| compound | symmetry | system | method | remark | N(E) within ~0.2 eV of E$_F$ [states/eV per atom] | ⟨v$_F$⟩ [10⁵ m/s] |
|---|---|---|---|---|---|---|
| LiCu$_3$ | #221 | sheared by +3.6% between the [110] and [001] axes | vdW-DF2 | doubtful | 0.358 | 7.629 |